Simulation summary

crystal  case  functional  remark  final-state (screening) contribution to the Zn 2p3/2 binding energy shift from the substrate line [eV]
hydroxylated w-ZnO(0001) with a bridging OH coverage of 5.6 nm⁻²  surface Zn atom (bonded to 4 O; 1.3 Å below the adsorbate-free surface's top heavy atom) beside adsorbed atomic O, adsorbed at a surface density of 0.92 × 10¹⁴ per cm²  r²SCAN ΔSCF on r²SCAN+rVV10 geometries  the slab has an unscreened polarization field; a bond of the surface opens  0.22